Computed values

| Compound | Symmetry | Method | Result |
|---|---|---|---|
| Gd₄Mo₄O₁₁ | Pbam | r2SCAN+U | shear modulus of elasticity 59 GPa; Young's modulus E 153 GPa |
| SrBe₈Cd₇Sn₁₆P₃₂ | P4̄ | r2SCANh | theoretical bandgap energy 1.7 eV |
| Cu₁₆Fe₇PdSn₈Se₃₂ | I4̄2m | r2SCAN meta-GGA | ρ 5.63 g/cc; energy relative to competing phases 42 meV/atom; cohesive energy per atom 3.56 eV/atom |
| Hf3ZrO | R3 | r2SCAN meta-GGA | ⟨γ⟩_Wulff 1.983 J/m^2; largest {hkl} Wulff area fraction 36 %; particle flatness (Wulff model) 1.04; elongation of the Wulff shape 1; Wulff shape sphericity Ψ 0.94; formation energy E_f of 5 nm NPs -0.909 eV/atom |